DFT results

InGaZnO4 (amorphous, low density, 5.53 g/cm³), O atom (bonded to 1 In and 3 Zn; 3.02 Å from the defect) at interstitial H (charge -1; as H on metal; nearest metals Ga at 1.6 Å, In at 2.5 Å, In at 2.5 Å, Zn at 2.6 Å and Ga at 2.6 Å) / DFT-r2SCAN (remark: such values missed their lab check; a learned potential made the glass; usually not the lowest form at this charge) / quadrupole coupling C_Q of ¹⁷O: 2.54 MHz / field-gradient asymmetry η: 0.24